First-principles data

Task: estimate the r2SCAN meta-GGA result for Cr2MnSi6 [C222].
Answer: Mn NQCC (absolute value) 17.4 MHz and highest Mn NQR frequency 5.23 MHz

Q: What does r2SCAN meta-GGA give for tetragonal CaGeIr$_{2}$Ti [I-4m2]?
A: The Ti NQCC (absolute value) is 1.59 MHz, the highest Ti NQR frequency is 0.340 MHz, the Ge-site V$_{zz}$ is 2.80 ×10²¹ V/m², the EFG asymmetry parameter η at the Ge site is 0.00, the Ge NQCC (absolute value) is 13.2 MHz and the highest Ge NQR frequency is 2.21 MHz.

Q: What does r2SCAN+rVV10 give for orthorhombic CsZnCmS$_{3}$ [Cmcm]?
A: The Zn NQCC (absolute value) is 14.8 MHz and the highest Zn NQR frequency is 4.43 MHz.

Q: What does r2SCAN+U give for trigonal Br$_{6}$GeKNp [P-31c]?
A: The Ge NQCC (absolute value) is 2.67 MHz, the highest Ge NQR frequency is 0.445 MHz, the Br-site V$_{zz}$ is -12.8 ×10²¹ V/m², the EFG asymmetry parameter η at the Br site is 0.98, the Br NQCC (absolute value) is 95.5 MHz and the highest Br NQR frequency is 54.9 MHz.